RPBE gives ZrO2 (space group P42/nmc) (-3% biaxial strain in the (100) plane) a calculated minimum direct energy gap of 4.022 eV. Experiment gives ZrO2 (tetragonal, P42/nmc) a smallest direct gap of 5.87 eV (film, nanostructure, 5 nm layers in Al2O3 nanolaminate, Al2O3 absorption subtracted, optical transmission and reflection).
PBE+D3(BJ) predicts that MoW₃Se₈ (space group Pmm2) (uniaxial strain ∥ [010]: +3%) has a hole eff. mass (directional harmonic avg.) of 0.996 m_e, a strain-induced change in total energy of 2.862 meV per atom and an axial stress under uniaxial loading (tensile positive) of 1.511 GPa.
r2SCAN gives Zn3SSe2 (space group Cmc21) (-3% biaxial strain in the (100) plane) a V/N of 20.9 Å^3/atom.
PET-OMat-S (machine-learned potential) gives CuFeS2O8 (space group C2/m) a V/N of 12.0 Å^3/atom.
PBE predicts that SnSi₄ (space group C2/m) has a V/N of 21.5 Å^3/atom.
PBE+U gives GaAu₂Gd₂Sb (space group P6̄m2) (remark: doubtful) a spin polarisation near the Fermi level of 10.52 %.
PBE0@PBE gives Al₂SeS (space group P6̄m2) (pressurized to 1 GPa) a calculated Eg of 2.51 eV.
PBE+D3(BJ) gives Ag₂Cs₂SiGeO₆ (space group C2) a hole eff. mass (directional harmonic avg.) of 1.214 m_e.